Simulation summary

Within r2SCAN on PBEsol geometries, Zn randomly substituted for Mo in Mo [Im-3m] (6.0 per 100 lattice sites) is found to have a rough share of the projected density of states at the Fermi level (on Mo) of 98 % and a rough share of the projected density of states at the Fermi level (on Zn) of 2 %.
N randomly substituted for Ni in Al3 Ni2 [P-3m1] (6.0 per 100 lattice sites, or 15% of the Ni sites) was studied in r2SCAN on PBEsol geometries (remark: many defects may have changed form on relaxing), where its rough share of the projected density of states at the Fermi level (on Al) equals 18 %, its rough share of the projected density of states at the Fermi level (on Ni) equals 77 % and its rough share of the projected density of states at the Fermi level (on N) equals 4 %.